reaction Al(N(CH3)2)2(EtCp)* → Al(N(CH3)2)2* + (EtCp)* on Al/Ir-terminated IrAl(110) by RPBE//rev-vdW-DF2 (remark: this method puts whole depositions too far uphill) -> reaction energy for separately adsorbed reactants and products -0.85 eV
non-crystalline In–Ga–Zn oxide with [In]:[Ga]:[Zn] = 4:2:3, O atom (bonded to 1 In and 2 Zn; 3.02 Å from the defect) at an O vacancy holding one H (charge +1; as H on metal; the missing O was bonded to 1 In, 1 Ga and 2 Zn; nearest metals Zn at 1.8 Å, Zn at 2.1 Å, In at 2.5 Å, Ga at 2.9 Å and Zn at 3.4 Å) by LAK on r2SCAN geometries (remark: such values missed their lab check; a learned potential made the glass; the sign means little, as η is near 1) -> C_Q (e²qQ/h) of ¹⁷O 4.03 MHz
reaction AlH3(N(CH3)3)* → AlH2(N(CH3)3)* + H* on Al-terminated θ-CuAl2(001) precovered with 21.9 Cu per nm², 1.46 nm² cell by rev-vdW-DF2 (remark: this method missed its lab check on clean surfaces' barriers; the layer has a lower arrangement that the search missed; the barrier may be far too high, as the path may not begin at the reactant's lowest pose; the surface itself rearranges; counts from the reactant's rearranged layer; the top may be too high, as its layer is in a higher form than the reactant's; the layer is metastable) -> ETS − E(gas-phase reactant) -2.08 eV, coverage-induced shift of the transition-state energy from its clean-surface value, both relative to the gas phase -0.98 eV
O adatom on Ru(0001) at an initial EtCp coverage of 1.3 nm⁻², 1.59 nm² cell by r2SCAN+rVV10//rev-vdW-DF2 (remark: the same calculation in rev-vdW-DF2 missed its lab check on clean surfaces) -> formation energy relative to H2O(g) and H2(g) -0.77 eV
the aqueous cleavage of the Si-O bond of SiF2-O in the ring SiF2O(SiH2O)4 (a cluster model of SiO2) by F⁻, 3 further explicit waters, etchant at 1 mol/L, associative path by ωB97M-V/C-PCM//B3LYP-D4 (remark: this method missed its lab check; in ωB97M-V/SMD it lies below a neighboring minimum, so is no barrier from that side) -> G(TS1) − G(separated reactants) for Si–F formation at 25 °C 28.2 kJ/mol, Gibbs free energy of the fourth transition state (Si-O bond cleavage) relative to the separated reactants at 25 °C 12.5 kJ/mol
a-SiBCN (8 at.% H, Si28B24N54C8H10 supercell), one Ar atom by rev-vdW-DF2 on r2SCAN+rVV10 geometries (remark: not checked against measurements; the glass is a bond-switching model) -> median activation energy of permeability for 5 model cells (peak of the lowest-barrier path across the glass, gas-phase reference) 1.64 eV
C [Fd-3m], Al on C's site next to N on C's site, charge 0, atom: Al with 1 N at 1.76 Å and 3 C at 1.76 Å, part of the defect by PBEsol ΔSCF on r2SCAN geometries (remark: such values missed their lab check, which had only other elements) -> Al 2p core-level binding energy shift relative to substitutional Al on the C site in charge state -1 1.77 eV
calcium- and zirconium-codoped wurtzite Al0.75Sc0.25N, with 8.33% and 8.33% of cation sites occupied, respectively, stress-free, one quasi-random Al28Sc12Zr4Ca4N48 cell by DFT (PBEsol) -> piezoelectrically stiffened longitudinal sound velocity along the c axis 7.91 km s⁻¹